Simulation summary

- NbWSi4 (C2/m), (100) surface, 8.0 Å film: PET-MAD-S 1.6 (machine-learned potential) surface energy γ 2.02 J/m^2
- RuCo$_2$ intermetallic (P$\bar{3}$m1), (0001)-oriented surface, 18.3 Å film: LDA (remark: not the ground state; doubtful: it includes the strain energy of another functional's geometry) surface energy γ 2.94 J/m^2
- MgCd2S2Se (P3m1), (11-20) surface, 6.3 Å film: PET-OMat-S (machine-learned potential) surface energy γ 0.41 J/m^2
- (11$\bar{2}$0) β-NaS surface (P6$_3$/mmc), 6.8 Å film: SevenNet-l3i5 (machine-learned potential) surface energy γ 0.36 J/m^2